orthorhombic NbVPt₁₄ in Imm2, no. 44 by r2SCAN → density of states within about 0.4 eV of the Fermi energy 1.137 states/eV per atom, DOS spin polarization near E_F 15.04 %, highest spin moment of any atom 1.659 μ_B